First-principles data

(100)-oriented Mg2CaSn2S5 surface (space group I4/mmm), 8.0 Å film by PW91 → electron affinity (EA) 3.11 eV
Mo2SeTe3 (space group Pmm2), Bi-on-Mo substitution (site 1 of 4), 25% Bi by LDA → calculated E_LUMO − E_HOMO 0.000 eV
hexagonal La2O3 (space group P-3m1), N substituting for O (6-fold site), under +1.5% of biaxial strain in the (0001) plane, 1 in 18 by PBE+D3 (remark: doubtful: it includes the strain energy of another functional's geometry) → energy of substitution 4.97 eV
Ni3Zn2O8 (space group P63mc), neutral Zn vacancy defect (6-fold site), 26-atom cell by PBE → total spin magnetic moment of the cell 2 μ_B, max. atomic spin moment m_s 0.323 μ_B